First-principles data

Formula, Space group, System, Functional, Remark, Result
monoclinic C10CrTi8W, "C2/m, no. 12", "neutral titanium vacancy defect (Vac_Ti) (site 2 of 4), 40-atom cell", PBEsol, doubtful, density of states within about 0.4 eV of the Fermi level 0.335 states/eV per atom; net spin moment of the cell 0.066 μB; largest spin moment on one atom 1.087 μB
monoclinic Al2AsIn3N4, "Cm, no. 8", "boron at the aluminum position (B_Al) (next to 1 N), 1 in 6", OFR2, -, density of states within about 0.4 eV of the Fermi level 0.052 states/eV per atom